DFT results

When the (101) surface of FeIr3Ga2 [P4/mmm] (11.4 Å film) is calculated with optB88-vdW, the WF is 4.5 eV. We ran DFT-HSE06 on a (0001) slab of La2Pt6Zn (~12 Å thick, indexed on the ordered crystal's axes) and found that its WF is 4.8 eV. We ran DFT-PBEsol on the (100) face of Zr4PtCu [I422, No. 97] (13.3 Å thick) and found that its WF is 3.4 eV. We ran vdW-DF-cx on the (100) face of Cu2Zn3 [Fdd2, No. 43] (8.7 Å thick) and found that its WF is 4.7 eV. When the (100) face of AgSbSe3 [C2/m, No. 12] (20.4 Å thick) is calculated with HSE12s, the WF is 5.5 eV. We ran DFT-PBEsol on the (100) surface of CrFe5Ni6 [C2/m] (6.1 Å film) (remark: doubtful) and found that its WF is 5.1 eV. When the (001) face of LaIrIn4 [Pmma, No. 51] (7.4 Å thick) is calculated with SOGGA, the WF is 3.4 eV. We ran r2SCAN+SOC on the (100) face of Au4AgSn [C2/m, No. 12] (9.6 Å thick) and found that its WF is 4.8 eV.